Simulation summary

Task: estimate the hybrid DFT (HSE06) result for a substitutional Zr impurity at the Hf site neighboring a substitutional C impurity at the O site in baddeleyite-type hafnium oxide (charge +3, spin 1/2, on the O site with 3 Hf at a mean 2.08 Å, about C1 symmetry, nucleus: Hf with 6 O at 2.06 to 2.19 Å and 1 C at 2.31 Å, 2.31 Å from the atom with the most spin) (remark: the isotropic part lacks core polarization).
Answer: A_iso(¹⁷⁷Hf) 17.3 MHz and ¹⁷⁷Hf dipolar HFC A_dip (A∥ = A_iso + 2A_dip) 11.0 MHz

Q: What does r²SCAN on HSE06 geometries give for La on Zr's site next to Si on Hf's site in HfZrO4 (space group Pc) (polar orthorhombic phase, Hf and Zr in alternate (001) planes, charge 0, spin 1/2, about C1 symmetry, nucleus: Hf with 7 O at 1.99 to 2.25 Å, 1.99 Å from the atom with the most spin) (remark: a lower, rearranged state exists; the isotropic part lacks core polarization)?
A: The A_iso(¹⁷⁷Hf) is -22.2 MHz and the ¹⁷⁷Hf dipolar HFC A_dip (A∥ = A_iso + 2A_dip) is -0.65 MHz.

Task: estimate the PBEsol on HSE06 geometries result for a substitutional P impurity at the Si site neighboring a substitutional P impurity at the Si site in hafnon (hafnium silicate) (charge -1, spin 1/2, about C1 symmetry, nucleus: Hf with 8 O at 2.11 to 2.34 Å, 3.78 Å from the atom with the most spin) (remark: this charge is never the stable one; the isotropic part lacks core polarization).
Answer: A_iso(¹⁷⁷Hf) 14.2 MHz and ¹⁷⁷Hf dipolar HFC A_dip (A∥ = A_iso + 2A_dip) 1.45 MHz

Task: estimate the DD-PBE0 on HSE06 geometries result for Hf on Ga's site next to Li on Ga's site in β-Ga2O3 (space group C2/m) (charge 0, spin 1/2, on the Ga site with 6 O at a mean 2.00 Å and the Ga site with 6 O at a mean 2.00 Å, about C1 symmetry, nucleus: Hf with 6 O at 1.93 to 2.23 Å, part of the defect, 4.73 Å from the atom with the most spin) (remark: the isotropic part lacks core polarization).
Answer: A_iso(¹⁷⁷Hf) -0.12 MHz and ¹⁷⁷Hf dipolar HFC A_dip (A∥ = A_iso + 2A_dip) 0.03 MHz

Task: estimate the r²SCAN on HSE06 geometries result for Hf on Al's site next to Hf on Al's site in wurtzite AlN (space group P63mc) (charge 0, spin 1, about Cs symmetry, nucleus: Hf with 5 N at 2.05 to 2.90 Å, part of the defect and with the most spin, mean of 2 alike) (remark: hardly checked against measurements for such a metal; the ground state is unsure; the orbital term is left out, and may be large; the isotropic part lacks core polarization).
Answer: A_iso(¹⁷⁷Hf) 60.3 MHz and ¹⁷⁷Hf dipolar HFC A_dip (A∥ = A_iso + 2A_dip) 14.0 MHz

Q: What does hybrid DFT (HSE06) give for Hf on Al's site next to a vacancy of O in α-Al2O3 (space group R-3c) (charge -1, spin 1, about C1 symmetry, nucleus: Hf with 5 O at 2.09 to 2.40 Å, part of the defect and with the most spin) (remark: hardly checked against measurements for such a metal; the ground state is unsure; the orbital term is left out, and may be large; the isotropic part lacks core polarization)?
A: The A_iso(¹⁷⁷Hf) is 12.9 MHz and the ¹⁷⁷Hf dipolar HFC A_dip (A∥ = A_iso + 2A_dip) is 1.40 MHz.